Calculated properties

Compound; Symmetry; System; Functional; Remark; Result
ordered MoSe₁.₅Te₀.₅; P3m1, trigonal; neutral Mo-on-Se antisite (Mo_Se) (site 1 of 3), 24-atom cell; vdW-DF-C09; -; "M_tot per cell 2 μ_B; maximum spin magnetic moment on a single atom 1.527 μ_B"
GaIn₃Se₂S₂; P3m1, trigonal; neutral In vacancy (V_In) (site 2 of 3), under +1.5% of biaxial strain in the (0001) plane, 32-atom cell; r2SCAN+D3(BJ)-ATM; doubtful: the moment doesn't fit the electron count, so bands are partly filled on this k-mesh; "M_tot per cell 0.556 μ_B; maximum spin magnetic moment on a single atom 0.040 μ_B"
PbGeO₄; Pmn2₁, orthorhombic; neutral Pb vacancy (V_Pb), 24-atom cell; LDA; -; "M_tot per cell 4.003 μ_B; maximum spin magnetic moment on a single atom 0.617 μ_B"
Ge2SiN4; Pm; O substituting for N (site 1 of 8), 1 in 16; SCAN; -; "M_tot per cell 1 μ_B; maximum spin magnetic moment on a single atom 0.301 μ_B"
potassium chromium disulfide; R-3m, rhombohedral; Sr incorporated on the K sublattice (Sr_K), 25% Sr; r²SCAN; -; "M_tot per cell 13 μ_B; maximum spin magnetic moment on a single atom 3.615 μ_B"
2H-molybdenum disulphide; P6₃/mmc, hexagonal; neutral Mo vacancy (V_Mo), under +2% of biaxial strain in the (0001) plane, 24-atom cell; PW91; doubtful: the moment doesn't fit the electron count, so bands are partly filled on this k-mesh; "M_tot per cell 1.812 μ_B; maximum spin magnetic moment on a single atom 0.240 μ_B"
ordered Zr₀.₇₅Ti₀.₂₅O₂; I-42m, tetragonal; neutral H interstitial (Hᵢ), 24-atom cell; GGA-PBEsol; -; "M_tot per cell 1 μ_B; maximum spin magnetic moment on a single atom 0.347 μ_B"
WSiO4; I-4m2; Sb substituting for W, 1 in 4; GGA-PBEsol; -; "M_tot per cell 1.001 μ_B; maximum spin magnetic moment on a single atom 0.616 μ_B"
WNbS₃Se; P3m1, trigonal; Cr incorporated on the Nb sublattice (Cr_Nb), 1 in 4; HSE; -; "M_tot per cell 2.776 μ_B; maximum spin magnetic moment on a single atom 2.415 μ_B"
Nb₂Y₂N₄SeS; P-6m2, hexagonal; C incorporated on the N sublattice (C_N) (3-fold site), 25% C; SCAN; -; "M_tot per cell 1 μ_B; maximum spin magnetic moment on a single atom 0.198 μ_B"
Ba₂ZrTiO₆ (barium zirconium titanium oxide); Fm-3m, cubic; Ta incorporated on the Zr sublattice (Ta_Zr), 1 in 4; r²SCAN; doubtful; "M_tot per cell 0.332 μ_B; maximum spin magnetic moment on a single atom 0.121 μ_B"
awaruite (FeNi₃); -; neutral H interstitial (Hᵢ), 32-atom cell; WC; doubtful; M_tot per cell 38.53 μ_B
anatase hafnia; -; neutral Hf vacancy (V_Hf), 30-atom cell; GGA-PBE; -; "M_tot per cell 4 μ_B; maximum spin magnetic moment on a single atom 0.643 μ_B"
ordered Zr₀.₅Ti₀.₅S₂; P-3m1, trigonal; neutral Zr vacancy (V_Zr), 24-atom cell; PBE+rVV10L; doubtful: the moment doesn't fit the electron count, so bands are partly filled on this k-mesh; "M_tot per cell 2.198 μ_B; maximum spin magnetic moment on a single atom 0.227 μ_B"
germanium diselenide; Fdd2, orthorhombic; Sb incorporated on the Ge sublattice (Sb_Ge) (site 1 of 2), 8.33% Sb; WC; -; "M_tot per cell 1 μ_B; maximum spin magnetic moment on a single atom 0.287 μ_B"
ordered AlSe₀.₇₅S₀.₂₅; P3m1, trigonal; Cd incorporated on the Al sublattice (Cd_Al) (site 2 of 4), 1 in 16; r2SCAN+D3(BJ)-ATM; -; "M_tot per cell 1 μ_B; maximum spin magnetic moment on a single atom 0.065 μ_B"